Simulation summary

formula & symmetry & method & bulk modulus [GPa] \\
\hline
AlK6O3 & P-1 & r²SCAN & 6 \\
ordered Ta0.5Nb0.5Ni4 & P4/m & r²SCAN & 232 \\
CoVO4 & Cc & r2SCAN+U & 190 \\
Cd4AgP11 & F-43m & r2SCAN+rVV10 & 61 \\